With DFT (LDA), we obtain for CoW3 in Fm-3m a volumetric mass density of 17.93 g/cm³, a mean nearest-neighbour (NN) spacing of 2.638 angstrom, a unit-cell parameter a of 6.093 angstrom and an average nearest-neighbor distance at the 8-coordinate Co site of 2.638 angstrom.
Calculations on cubic Cu3O4 in #227 with DFT (PBEsol) yield a volumetric mass density of 6.139 g/cm³, a mean nearest-neighbour (NN) spacing of 1.927 angstrom, a unit-cell parameter a of 8.198 angstrom and an average distance from the Cu site to the atoms in its nearest-neighbour shell of 1.959 angstrom.